[r²SCAN] amorphous oxide with a metal composition of In:Ga:Zn = 2:3:1, O atom (bonded to 1 In, 2 Ga and 1 Zn; 2.47 Å from the defect) at an O vacancy holding two H (charge +2; as one H on metal and a hydroxyl; the missing O was bonded to 1 In and 2 Ga; nearest metals Ga at 1.8 Å, In at 2.2 Å, Ga at 2.5 Å, Ga at 3.4 Å and Ga at 3.8 Å) (remark: such values missed their lab check; a learned potential made the glass): ¹⁷O quadrupolar coupling constant C_Q = 1.37 MHz, asymmetry parameter of the nuclear quadrupole interaction = 0.09
[r²SCAN] silicon (Si) in #227, ordered Sn-for-Si substitution (1 per 8 Si sites), neutral Si7Sn cell of symmetry P-43m (remark: good to about 1 Å³): (V_alloy − V_host) per Sn atom = 12.6 Å3
[r2SCAN on r2SCAN+rVV10 geometries] TiO₂(001) (anatase, hydroxylated, terminal OH at 4.7 nm⁻²), Ti atom (in Cl3Ti; bonded to 3 Cl, and to 2 O of the surface) of the adsorbed product of the step O-H* + TiCl4 → O-TiCl3* + HCl, coverage 0.78 per nm² (remark: the real surface's full reconstruction is left out; the product may have lower forms): adsorbate's uptake of Bader electrons in response to core ionisation (overstates the charge transfer) = 0.59
[r2SCAN ΔSCF on HSE06 geometries] orthorhombic-phase (100) HfO₂ on top of a-Al₂O₃, O atom (bonded to 2 Al at 1.83 to 1.98 Å and 2 Hf at 2.12 to 2.25 Å; at the interface) in a stack (remark: atoms' shifts narrowly missed their lab check; one small model of the interface): core-level O 1s binding-energy shift (relative to the mean line inside the atom's own layer) = 0.91 eV
[PBEsol on r2SCAN+rVV10 geometries] perovskite CaTiO₃ with 4 Ca replaced by Ba and 4 Ti by Hf in a supercell of 8 formula units, one quasi-random cell, stress-free, space group P1, pseudocubic axes a ≤ b ≤ c (remark: not checked against measurements): site-averaged aa component of the O Born effective charge tensor = -2.90 e, average Z*_bb(O) = -2.88 e, mean Born effective charge Z*_cc of O = -2.73 e
[r²SCAN] amorphous Ga-Zn oxide (Ga:Zn = 1:2), O atom (bonded to 1 Ga and 2 Zn; 3.09 Å from the defect) at interstitial H (charge -1; as a hydroxyl; nearest metals Zn at 2.4 Å, Zn at 2.5 Å, Ga at 2.6 Å, Zn at 2.7 Å and Ga at 3.2 Å) (remark: not checked against measurements; a learned potential made the glass; the structure isn't a minimum in HSE06; metals trap two of the electrons, and in HSE06 such forms are almost never as stable as charge +1; includes a lasting rearrangement of the glass; without the cell's charged background, about 0.2 eV higher per unit of positive charge; with the core hole its sign may differ): ΔE_B(O 1s, initial state) with respect to the pristine-film O average = -0.43 eV, O 1s binding energy shift in the initial-state approximation, relative to the same atom without the defect = 0.20 eV
[DD-PBE0 on HSE06 geometries] Si2N2O in Cmc21, Mn on Si's site, charge -2, spin 5/2, about C1 symmetry, nucleus: Si with 1 O at 1.64 Å and 3 N at 1.64 to 1.75 Å, 3.21 Å from the atom with the most spin (remark: the isotropic part lacks core polarization): ²⁹Si isotropic hyperfine coupling constant = -3.16 MHz, ²⁹Si anisotropic hyperfine parameter b (with A∥ = a + 2b) = -0.44 MHz
[RPBE//rev-vdW-DF2] Ni(CH₂CHCH₂) adsorbed on Ni-precovered (15.6 nm⁻²) Si-terminated NiSi₂(111), 1.15 nm² cell (remark: the same calculation in rev-vdW-DF2 missed its lab check on clean surfaces): formation energy relative to Ni(s), CH₄(g) and H₂(g) = 3.27 eV, adsorption energy difference from the bare surface (positive if weaker) = 0.81 eV
[RPBE ΔSCF on r2SCAN+rVV10 geometries] bare C54-TiSi2(001), W atom (in Cl3W; bonded to 3 Cl, and to 2 Si and 2 Ti of the surface) of reacted WCl6 (split into Cl3W (on Si and Ti) and 3 × Cl (on Ti)), coverage 0.64 per nm² (remark: not checked against measurements; the thin slab distorts; the surface is metastable, as it has a lower form; other products may be lower; less sure for a transition metal in a compound): W 4f7/2 BE shift from W with 6 bonded Cl neighbors in WCl₆ vapor (WF of the adsorbate-free surface added) = -7.59 eV
[HSE06] amorphous-Al₂O₃/β-Ga₂O₃(2̄01) stack, O atom (bonded to 2 Al at 1.82 to 1.90 Å and 2 Ga at 2.17 to 2.20 Å; 5.0 Å from the defect's centre; 1.2 Å into the amorphous Al2O3 from the interface) at interstitial H (charge +1; 0.5 Å into the amorphous Al2O3 from the interface) in a stack (remark: one small model of the interface; the glass has partly ordered): O IAO charge (ground state) = -0.82 e
[r2SCAN with semicore states] amorphous oxide with a metal composition of In:Ga:Zn = 4:1:1, O atom (bonded to 4 In at 2.09 to 2.41 Å), defect-free, quenched sample 6 (remark: such values missed their lab check; a learned potential made the glass): ¹⁷O quadrupolar coupling constant C_Q = -2.42 MHz
[HSE06 ΔSCF on r2SCAN+rVV10 geometries] hydroxylated (111) surface of bixbyite-type Y₂O₃ with a bridging OH coverage of 3.1 nm⁻², C atom (in C2H6Al; bonded to 3 H and Al; C-Al 1.97 Å) of the adsorbed product of the step O-H* + AlMe3 → O-AlMe2* + CH4, coverage 0.52 per nm² (remark: its lab check passed, but had no case like this; the product may have lower forms): C 1s core ionization energy (relative to the vacuum level of the surface with no adsorbate, calibrated using one experimental peak) = 286.99 eV
[PBEsol with a finer k-mesh on r2SCAN+rVV10 geometries] MFM capacitor at V = 0 (film: Pca21 Hf₀.₅Zr₀.₅O₂ (001), both electrodes: Pt (111)), 8 cation planes thick, ordered alloy, fcc Pt strained to fit the film, abrupt single-domain model, polarization counted from cubic fluorite (remark: the same calculation in r2SCAN+rVV10 missed its lab check; the electrode is strained by up to 5.7%; an electrode reconstructed; includes any change in the interface's bonding): Φ_n(P away from electrode) − Φ_n(P toward electrode) = -0.39 eV
[r²SCAN] amorphous oxide with a metal composition of In:Ga:Zn = 2:1:3, metal with a share of the trapped electrons at interstitial H (charge -1; with two electrons trapped on metals) (remark: such values missed their lab check; a learned potential made the glass; some sites may ionize in a larger cell; most sites include a lasting rearrangement of the glass; most sites are probably less stable than at charge +1): arithmetic mean of the unsigned ⁷¹Ga quadrupole couplings C_Q (eQV_zz/h) at 5 such gallium sites = 22.6 MHz, minimum magnitude of C_Q(⁷¹Ga) over 5 such Ga sites = 14.4 MHz, maximum absolute ⁷¹Ga quadrupolar coupling constant C_Q among 5 sites where that atom is Ga = 31.7 MHz, 1σ scatter in the magnitude of C_Q(⁷¹Ga) over 5 sites occupied by Ga = 7.8 MHz
[ωB97M-V//ωB97X-D3(BJ)] gas-phase dissociation NiH(dmap)⁺ → NiH + dmap⁺ (rearranged), dmap: 1-dimethylamino-2-propoxo (remark: not checked against measurements; the ion is at best metastable): D(0 K) = -0.10 eV
[HSE06] 4H-SiC in P63mc, Rh on Si's site, 4H polytype, charge -1, spin 1, on the hexagonal site of Si, about Cs symmetry, nucleus: Rh with 4 C at 2.01 to 2.08 Å, part of the defect and with the most spin (remark: transition-metal guests' couplings missed their lab check; the ground state is unsure; the orbital term is left out, and may be large): ¹⁰³Rh principal hyperfine coupling of smallest magnitude = 2.73 MHz, ¹⁰³Rh principal hyperfine coupling of intermediate magnitude = 18.9 MHz, rhodium-103 principal hyperfine constant largest in magnitude = 39.8 MHz, A_iso core-polarization term for ¹⁰³Rh = 7.80 MHz
[rev-vdW-DF2] MeCpH adsorbed on Si-terminated HfSi(210) (axes b < c < a), MeCpH: 1-methylcyclopentadiene: nearest surface Hf distance from adsorbate C = 2.49 Å, nearest surface Si distance from adsorbate C = 1.94 Å, maximum C-C bond length within the adsorbate = 1.55 Å
[r2SCAN with semicore states] Ga₂O₃ (amorphous), O atom (bonded to 3 Ga at 1.85 to 1.95 Å) (the 4th highest in coupling of 4 such), defect-free, quenched sample 7 (remark: such values missed their lab check; a learned potential made the glass): ¹⁷O quadrupolar coupling constant C_Q = 5.29 MHz
[r2SCAN on r2SCAN+rVV10 geometries] amorphous phase of GeS₂, one CH4 molecule (remark: not checked against measurements; a learned potential made the glass): incorporation energy at the lowest-energy site (relative to the isolated gas species, negative if bound, median of 5 supercells) = -0.04 eV
[r2SCAN+rVV10] hydroxylated hexagonal La2O3(0001), with 10.0 OH per nm², band of the symmetric La-O stretch of OH bonded to Hf and two La (mixed with the skeletal bend at Hf bonded to three Cl and three O; one mode per cell) at the reacting site before the step O-HfCl3* + H2O → O-HfCl2(OH)* + HCl (earlier: HfCl4 binds at O-H and loses Cl as HCl), 1.2 nm² cell (remark: such values missed their lab check in r2SCAN+rVV10; one of several forms of this termination; less sure, as it couples to atoms that were held): ω_harm = 308 cm⁻¹, harmonic frequency of the deuterated isotopologue (D replacing H) = 300 cm⁻¹
[HSE06 ΔSCF on r2SCAN+rVV10 geometries] AlN(10-10), with one F on each top Al and one H on each top N, Hf atom (bonded to 4 N, and to 2 F of the surface) of intact adsorbed Hf(NMe2)4, coverage 1.08 per nm² (remark: not checked against measurements; less sure for a transition metal in a compound): XPS chemical shift of Hf 4f7/2 with respect to Hf bonded to 4 N in TDMAHf vapor = 1.42 eV
[binary-encounter-Bethe (BEB) theory on G0W0 levels//ωB97X-D3(BJ)] gaseous Si(NH3), name: amminesilicon (remark: not checked against measurements): total cross section for ionization by electron impact at 8 eV = 0.934 Å², total cross section for ionization by electron impact at 10 eV = 2.12 Å², total cross section for ionization by electron impact at 12 eV = 3.23 Å², total cross section for ionization by electron impact at 15 eV = 4.55 Å², total cross section for ionization by electron impact at 20 eV = 6.13 Å², total cross section for ionization by electron impact at 30 eV = 7.91 Å²
[r²SCAN] regular hafnium–oxygen bond near the interface of HfO₂ on GaN(0001), 1.4 Å into the amorphous HfO2 from interface 1, the Ga face, (0001), of GaN against HfO2, total charge 0, reaction: among the atoms of Hf-O + H2, a step that breaks H-H and forms O-H, Hf-H and Hf-H (remark: one path at one site in one model; a more direct path may be much lower; only H's modes are counted; not checked against measurements): ΔE_ZPE‡ (forward, H) = -0.085 eV, ΔE_ZPE‡ (forward, D) = -0.060 eV, zero-point energy correction to the reverse barrier for hydrogen = -0.113 eV, ΔZPE of the reverse barrier with deuterium = -0.080 eV, ZPE correction to the reaction energy (H) = 0.029 eV, zero-point vibrational energy (ZPVE) correction to the energy of reaction, deuterium case = 0.020 eV
[r2SCAN+rVV10] amorphous phase of InGaZnO₄, reaction In-O + H2 → In-H + H-O of one molecule with one In-O bond, at one 2.09 Å bond picked for a low transition state, with the attacked In bonded to 5 O, and the leaving O to 1 Zn and 2 In at angles of 93° and 132° to the bond, in the product (remark: a learned potential made the glass; other bonds change too; reducing the cations instead may be far more favourable): distance between the attacked In and the leaving O = 3.40 Å, separation between the In under attack and the incoming molecule's attacking H = 1.80 Å, H···H distance (attacking atom of the molecule to transferred atom) = 1.39 Å, distance between the leaving-group oxygen and the transferring hydrogen = 1.00 Å